NbLa₂AsO₈ in I4̄m2, #119, +1% biaxial strain in the (100) plane / evGW@r²SCAN / theoretical band gap 7.66 eV
SrLaFe in Cmcm / MACE-MPA-0 (machine-learned potential) / volume 34.1 Å³ per atom